DFT results

[DFT-PBEsol] Al3AuAgSr (P6_3/mmc): B0 = 83 GPa
[PBEsol+U] AuLi4NI2 (Immm): B0 = 32 GPa
[hybrid DFT (HSE06)] Ag2PdY3 (P4/mmm): B0 = 73 GPa
[DFT (r2SCAN)] Ir3Nb (R-3m): B0 = 341 GPa
[PET-OMAD-S (machine-learned potential)] Zr5VC2N4 (P-6m2): B0 = 233 GPa
[SevenNet-l3i5 (machine-learned potential)] TiZrHf2N4 (Pmmm): B0 = 257 GPa
[DFT-PBEsol] FeRuZrSc (F-43m): B0 = 167 GPa
[hybrid DFT (HSE06)] ZnCu2CdO4 (P-42m): B0 = 117 GPa
[EAM (force field)] Pd7Ti (Fm-3m): B0 = 165 GPa
[DFT (r2SCAN)] Cu3Co (Pmmm): B0 = 153 GPa
[DFT-PBEsol] RbKH2Cl4 (I422): B0 = 15 GPa
[PET-MAD-S 1.6 (machine-learned potential)] Hg4CdS2Se3 (Imm2): B0 = 49 GPa
[DFT-PBEsol] Ga3Zr4Si5 (Cm): B0 = 127 GPa
[PET-MAD-S 1.6 (machine-learned potential)] GaTi2Hf (P4/mmm): B0 = 99 GPa
[SevenNet-0 (machine-learned potential)] InPO2S2 (P1): B0 = 15 GPa
[PET-OMAD-S (machine-learned potential)] W2V2CN3 (Pmm2): B0 = 334 GPa